Calculated properties

| Crystal | Symmetry | Theory | ΔH_f [eV/atom] |
|---|---|---|---|
| La2TiIr3Si4 | P-4m2 | r2SCAN | -0.99 |
| CaCu4Ga | P-6m2 | r2SCAN | -0.21 |
| Ca2CuAu4Ge3 | P-4m2 | r2SCAN | -0.44 |
| Cs4Fe2S5 | P-1 | r²SCAN+rVV10 | -1.19 |
| Y2Si | C2/m | r2SCAN | -0.60 |
| Mg4NiCu | P4/mcc | r2SCAN | -0.10 |
| Sr2Au3 | R-3m | r2SCAN | -0.76 |
| Rb2NpO2F4 | C2/m | r2SCAN | -3.23 |
| TmRuF7 | P21/m | r2SCAN | -3.11 |
| CaMn3Al9 | C2/m | r2SCAN | -0.27 |
| La6OsCl10 | P-1 | r²SCAN+rVV10 | -2.31 |
| Sr2NiGa7 | P-4m2 | r2SCAN | -0.44 |